First-principles data

formula; symmetry; method; formation energy [eV per atom]
Ir2La6RhRu; R3; r2SCAN meta-GGA; -0.59
AsNi5; Cmmm; r2SCAN meta-GGA; -0.07
F5OV2; C2; r2SCAN+U; -3.04
Ir2Zn3; C2/m; r2SCAN meta-GGA; -0.18